At the RPBE//r2SCAN+rVV10 level, the reaction O-Mn(iPr-amd)* + H2S → O-Mn(SH)* + HiPr-amd (co-reactant's ligand exchange; following O-H* + Mn(iPr-amd)2 → O-Mn(iPr-amd)* + HiPr-amd; the grafted Mn is bonded to one O and one OH of the surface; iPr-amd = N,N'-diisopropylacetamidinato) on OH-terminated α-cristobalite SiO2(101), 4.9 single SiOH/nm² (surface cell area 1.63 nm²) (remark: r2SCAN+rVV10 missed its lab check on barriers; a barrierless path may exist; a lower path may exist) shows an activation barrier relative to the adsorbed state of 0.32 eV, an ETS relative to separated reactants of 0.22 eV, an activation energy of the reverse reaction starting from the adsorbed products of 1.11 eV and an overall barrier height, largest energy difference between any state and a later, higher one, counting desorption of 0.44 eV.
According to G0W0@ωB97X-D3(BJ)//ωB97X-D3(BJ), gaseous Mo(CO)4(NMe3) (name: tetracarbonyl(trimethylamine)molybdenum) (remark: not checked against measurements) has a binding energy of occupied level 19, counted from the highest, with levels of like energy grouped of 29.9 eV, a binding energy of occupied level 20, counted from the highest, with levels of like energy grouped of 33.0 eV and a binding energy of occupied level 21, counted from the highest, with levels of like energy grouped of 33.9 eV.
According to PBEsol on HSE06 geometries, the W_Hf-Vac_Hf complex in baddeleyite-type hafnium oxide (charge -3, spin 1/2, about C1 symmetry, nucleus: O with 3 Hf at 2.08 to 2.27 Å and 1 W at 2.31 Å, 2.31 Å from the atom with the most spin) has an a_iso(¹⁷O) of -2.90 MHz, an anisotropic part b of the ¹⁷O hyperfine interaction (A∥ = a_iso + 2b) of -3.15 MHz, a ¹⁷O quadrupole coupling constant of -1.19 MHz and a ∫(ρ↑ − ρ↓) dV over the atom's Voronoi cell of 0.030 electrons.
According to r2SCAN molecular dynamics, one impact of a neutral 75 eV Ar atom on clean Ru(0001) surface (normal incidence, aimed 0.1 Å from the topmost Ru atom, impact parameters 0.10 Å to top-layer Ru and 1.48 Å to Ru lying 2.0 Å below the top, slab temperature 0 K, depth measured from the topmost host atom (negative above it)) (remark: one trajectory, not a mean) has a distance from the projectile to the nearest atom at 0.7 fs of 4.12 Å, a distance from the projectile to the nearest atom at 4.1 fs of 3.47 Å, a distance from the projectile to the nearest atom at 7.5 fs of 2.82 Å, a distance from the projectile to the nearest atom at 10.9 fs of 2.17 Å, a distance from the projectile to the nearest atom at 14.5 fs of 1.54 Å and a distance from the projectile to the nearest atom at 17.8 fs of 1.20 Å.
At the HSE06 level, H_i in the amorphous HfO2 plus amorphous SiO2 stack between TiN(001) electrodes, with an excess O areal density of 1.7 nm⁻² (8.5 Å from the electrode's outer plane at interface 1 (with the amorphous HfO2) and 3.7 Å from the boundary between the oxides, in the amorphous HfO2, 8.6×10¹³ per cm²) (remark: one site in one model) shows an equilibrium defect charge state at the electrode's Fermi level of -1 e, a Bader charge transfer from defect to electrode, in electrons gained by the electrode of -0.41, a nearest-neighbor distance of the H atom, to Hf of 1.880 Å and a Bader partial charge of H of -0.53 e.
At the r2SCAN+rVV10 level, the ligand transfer O* + TiF4 → O-TiF3* + F*, which hands F to a top Ga atom (originally bonded to 3 O) on clean (010)-oriented β-Ga2O3 slab (surface unit cell of 1.37 nm²) (remark: not checked against measurements; a higher saddle may lie on the way; the saddle may be that of another motion; the surface is metastable, as it has a lower form) shows an activation barrier relative to the adsorbed state of 0.02 eV, a transition state energy with respect to the separated reactants of -3.14 eV and a reverse barrier of 0.05 eV.
According to r2SCAN, interstitial H in amorphous In-Ge oxide (In:Ge = 5:1) (charge +1, as a hydroxyl whose O is bonded to In at 2.17 Å, In at 2.23 Å, In at 2.24 Å, with the next O 1.86 Å from H) (remark: a learned potential made the glass; this method's wavenumbers just missed their lab check) has an ω(O-H), harmonic stretch of 3454 cm^-1, an oxygen–hydrogen bond length of 0.981 Å and a Bader net charge on hydrogen of 0.61 e.
At the r2SCAN level, an O atom (bonded to 3 In and 1 Zn; 3.73 Å from the defect) at interstitial H (charge -1; as a hydroxyl; nearest metals In at 2.5 Å, In at 2.7 Å, In at 2.8 Å, In at 2.8 Å and In at 3.1 Å) in amorphous In-Zn oxide (In:Zn = 1:1) (remark: not checked against measurements; a learned potential made the glass; it may ionize in a larger cell; metals trap two of the electrons, and in HSE06 such forms are almost never as stable as charge +1; without the cell's charged background, about 0.2 eV higher per unit of positive charge; with the core hole its sign may differ) shows an initial-state O 1s core-level binding energy shift relative to the O average in the defect-free film of 0.07 eV and an O 1s BE shift (initial state only, same atom, defective minus pristine) of 0.00 eV.
At the PBEsol (partly with r2SCAN force constants) + T-matrix and Boltzmann transport level, the Li_In defect in bixbyite indium oxide [Ia-3] (C2-symmetry In site, charge +1, N↑ − N↓ = 1, free carriers not scattering phonons, 1e20 cm⁻³ defects) (remark: the same calculation in r2SCAN missed its lab check on dopants that give free carriers; the defect's scattering is probably a little low; leaves out scattering by the defect's spin or reorientation) shows a mean phonon relaxation rate due to defect scattering at 0.5 THz of 0.33 ns⁻¹, a mean phonon relaxation rate due to defect scattering at 1 THz of 6.1 ns⁻¹, a mean phonon relaxation rate due to defect scattering at 1.5 THz of 42 ns⁻¹, a mean phonon relaxation rate due to defect scattering at 2 THz of 82 ns⁻¹, a mean phonon relaxation rate due to defect scattering at 3 THz of 100 ns⁻¹ and a mean phonon relaxation rate due to defect scattering at 4 THz of 120 ns⁻¹.
At the r2SCAN level, In on Rh's site in RhSi [Pnma] shows a partial charge on indium from Bader analysis of 0.57 e, an In magnetic moment of 0 Bohr magnetons, an Ω_rel of 10.4 Å3, a closest In-Si contact of 2.58 Å and a closest In-Rh contact of 2.76 Å.
At the HSE06 on r2SCAN geometries level, an O atom (bonded to 1 In and 3 Zn; 3.95 Å from the defect) at an O vacancy with one H 2.9 Å away (charge -1; as H on metal; the missing O was bonded to 1 In and 3 Zn; the metals nearest to the vacant site are Zn at 1.5 Å, Zn at 1.6 Å, Zn at 1.9 Å, In at 2.7 Å and In at 2.9 Å) in amorphous ternary oxide containing indium and zinc in a mole ratio of 1 to 2 (remark: such values missed their lab check; a learned potential made the glass; metals trap two of the electrons, and in HSE06 such forms are almost never as stable as charge +1) shows a ¹⁷O QCC (C_Q) of 1.70 MHz.
At the r2SCAN molecular dynamics level, one impact of a neutral 5 eV Cl atom on restructured a-Si3N4 with NH2 and NH (incidence along the normal, b = 0.60 Å to H at height 0.7 Å above the top and b = 0.66 Å to N at the top, aimed 0.1 Å from the highest Si atom, slab at 0 K, depths referenced to the host's highest atom, positive below, negative above) (remark: the total energy wasn't well conserved; one trajectory, not a mean; a learned potential made the glass) shows a rise in potential energy 1.3 fs into the simulation of -0.44 eV, a rise in potential energy 13.3 fs into the simulation of -0.53 eV, a rise in potential energy 25.3 fs into the simulation of 0.16 eV, a rise in potential energy 39.2 fs into the simulation of 0.42 eV, a rise in potential energy 58.4 fs into the simulation of 1.38 eV and a rise in potential energy 80.2 fs into the simulation of 2.10 eV.
At the r2SCAN+rVV10 level, a surface W atom (bonded to H and 10 W, and to Se of the adsorbate; 0.1 Å above the adsorbate-free surface's top heavy atom) beside reacted H2Se (split into Se (on W) and 2 × H (on W)) on clean W(110) surface (adsorbate coverage of 0.88 per nm²) (remark: other products may be lower) shows a length of the W–H bond of 2.03 Å, a lower end of the W–W bond-length range of 2.73 Å, a longest W-W bond distance of 3.19 Å and a bond length between surface W and adsorbate Se of 2.85 Å.
At the HSE06 ΔSCF on r2SCAN geometries level, the Te_P-Vac_P complex in gallium phosphide (charge 0, atom: Te with 4 Ga at 2.63 to 2.99 Å, part of the defect) (remark: such values missed their lab check, which had only other elements; one k-point can split like atoms by about 0.3 eV) shows a ΔEB(Te 3d) relative to Te_P (q = +1) of -0.50 eV.
According to HSE06, oxygen vacancy with incorporated sulfur near the interface between amorphous SiO2 and the amorphous InGaZnO4 beneath it (at a depth of 6.4 Å in amorphous InGaZnO4 from interface 1) (remark: one site in one model; one charge is only metastable; the glass itself may hold the carrier; the passivant doesn't stay bonded at the defect; includes a wider rearrangement of the stack; an unsure charge correction; this method missed its lab check) has a Fermi level above the amorphous InGaZnO4 VBM at which charge states +6 and +5 have equal formation energy of 3.30 eV.
According to harmonic transition-state theory on r2SCAN+rVV10//rev-vdW-DF2, the reaction Ir(EtCp)(chd)* → Ir(chd)* + (EtCp)* on Ir(111) precovered with 5.6 NH per nm² (1.61 nm² cell, chd: 1,3-cyclohexadiene) (remark: the same calculation in rev-vdW-DF2 missed its lab check on clean surfaces' barriers; counts from the reactant's rearranged layer; the top may be too high, as its layer is in a higher form than the reactant's; the search may have missed a lower arrangement of the layer; the path may rise further; only an estimate, as no saddle converged; may be too fast, as any rise to the separated fragments isn't counted) has a log10 of the reactive uptake coefficient at 300 °C, excluding site blocking by the layer of -10.4.